HSE06 run on MgCdCoAs2O8 [P1] (remark: doubtful: it includes the strain energy of another functional's geometry) finished: enthalpy of mixing ΔH_mix from the P-1 end members Mg2CoAs2O8 and Cd2CoAs2O8 = -2.306 meV/atom